Computed values

Within GGA-PBEsol, IrCo$_{3}$Ni(11$\bar{2}$0) in R3m (6.4 Å film) is found to have a density of states within about 0.2 eV of the Fermi level of 1.321 states/eV per atom, a spin polarisation near the Fermi level of -38.33 % and a largest spin moment on one atom of 1.910 μB.

Within HSE06, Pt incorporated on the Ir sublattice in TiIrCuAl in F$\bar{4}$3m (1 in 8) is found to have a density of states within about 0.4 eV of the Fermi level of 0.531 states/eV per atom.

IrCu7 in Fm-3m was studied in HSE06, where its density of states within about 0.4 eV of the Fermi level equals 0.313 states/eV per atom.

Within LDA, vanadium incorporated on the Cr sublattice (site 1 of 2) in Mo$_{2}$Cr$_{2}$CN$_{3}$ in P3m1 (12.5% V) is found to have a density of states within about 0.4 eV of the Fermi level of 0.459 states/eV per atom.